First-principles data

Compound; Case; Method; Remark; Shortest C-Mo bond length between adsorbate and surface [Å]; Shortest H-Mo bond length between adsorbate and surface [Å]; Shortest Ga-O bond length between adsorbate and surface [Å]; Largest Δr(Ga–C) upon adsorption [Å]; Largest Δr(C–H) upon adsorption [Å]
GaMe3 adsorbed on Mo(110), with half a layer of O in threefold hollows (2×1); molecular adsorption, coverage 0.89 nm⁻²; r²SCAN+rVV10; at best metastable, as a reacted form is lower in r2SCAN+rVV10; 2.43; 2.07; 2.04; 0.178; 0.040